Calculated properties

rev-vdW-DF2 run on TaIr3O8 (R-3, #148) finished: electronic density of states near the Fermi level (within about 0.4 eV) = 0.420 states/eV per atom
r2SCAN run on Zr2PtNiSi4 (Cmc21), Cmc21 order with 50% unlike pairs finished: electronic density of states near the Fermi level (within about 0.4 eV) = 0.457 states/eV per atom, E − E(Pm ordering) = -10.99 meV/atom
mBEEF run on TaSe5 (Cmcm, #63) finished: electronic density of states near the Fermi level (within about 0.4 eV) = 0.316 states/eV per atom
LDA run on TaNbVWTe8 (Cm, #8) finished: electronic density of states near the Fermi level (within about 0.4 eV) = 0.618 states/eV per atom, spin polarization near the Fermi level = -3.64 %, maximum spin magnetic moment on a single atom = 1.053 Bohr magnetons
GAM run on Sc4Ru3Pd (Cmmm) finished: electronic density of states near the Fermi level (within about 0.4 eV) = 0.688 states/eV per atom
r²SCAN+SOC run on Pd8SbP2 (C2/m, #12), -1.5% (100) biaxial strain finished: electronic density of states near the Fermi level (within about 0.4 eV) = 0.351 states/eV per atom
r2SCAN run on TaRuP (Pnma, #62) finished: electronic density of states near the Fermi level (within about 0.4 eV) = 0.302 states/eV per atom
r2SCAN run on CoIrAl (F-43m, #216), UUD spin structure finished: electronic density of states near the Fermi level (within about 0.4 eV) = 0.424 states/eV per atom, spin polarization near the Fermi level = -17.79 %, maximum spin magnetic moment on a single atom = 2.049 Bohr magnetons, ΔE with respect to the parallel-spin start = 27.22 meV per Co atom
r2SCAN run on Nb4CrB6 (Cmmm, #65) finished: electronic density of states near the Fermi level (within about 0.4 eV) = 0.271 states/eV per atom, spin polarization near the Fermi level = 26.43 %, maximum spin magnetic moment on a single atom = 2.431 Bohr magnetons
HSE06 run on Mn3Al2B2 (Cmmm, #65), moments aligned ferromagnetically finished: electronic density of states near the Fermi level (within about 0.4 eV) = 0.227 states/eV per atom, spin polarization near the Fermi level = -20.11 %, maximum spin magnetic moment on a single atom = 3.154 Bohr magnetons
BLYP run on CrAu3 (P63/mmc, #194), parallel spin configuration finished: electronic density of states near the Fermi level (within about 0.4 eV) = 0.522 states/eV per atom, spin polarization near the Fermi level = 27.27 %, maximum spin magnetic moment on a single atom = 3.919 Bohr magnetons
M11-L run on WMo2VO8 (P2/m, #10) finished: electronic density of states near the Fermi level (within about 0.4 eV) = 0.522 states/eV per atom
PBEsol run on Nb3Pd4Si4 (Immm, #71), lattice fixed to that of Zr3Pd4Si4 finished: electronic density of states near the Fermi level (within about 0.4 eV) = 0.609 states/eV per atom
r²SCAN+rVV10 run on MnAl6 (Cmcm) finished: electronic density of states near the Fermi level (within about 0.4 eV) = 0.312 states/eV per atom
r2SCAN run on Nb12MoW3 (I4/mmm, #139) finished: electronic density of states near the Fermi level (within about 0.4 eV) = 1.079 states/eV per atom
rev-vdW-DF2 run on ZrSnTe10 (Amm2, #38), P = 2 GPa finished: electronic density of states near the Fermi level (within about 0.4 eV) = 0.446 states/eV per atom